{"formula": "HfZrO4", "sg": "Pc", "case": "F_O–Y_Zr pair, polar orthorhombic phase, Hf and Zr in alternate (001) planes, charge -1, spin 1/2, on the O site with 1 Hf and 2 Zr at a mean 2.11 Å, about C1 symmetry, nucleus: Zr with 6 O at 2.11 to 2.40 Å and 1 F at 2.19 Å, with the most spin", "xc": "HSE06", "remark": "hardly checked against measurements for such a metal; this charge is never the stable one; much of the isotropic part may be the PAW potential's error; the isotropic part is numerically unsure by about 3 MHz; the orbital term is left out, and may be large; the isotropic part lacks core polarization", "a_iso(⁹¹Zr) [MHz]": 90.0}
{"formula": "monoclinic ZrO2", "case": "Ca_Zr center, charge -1, spin 1/2, about C1 symmetry, nucleus: Zr with 7 O at 2.05 to 2.24 Å, 2.22 Å from the atom with the most spin", "xc": "DD-PBE0 on HSE06 geometries", "remark": "this charge is never the stable one; the isotropic part is numerically unsure by about 3 MHz; the isotropic part lacks core polarization", "a_iso(⁹¹Zr) [MHz]": 9.10}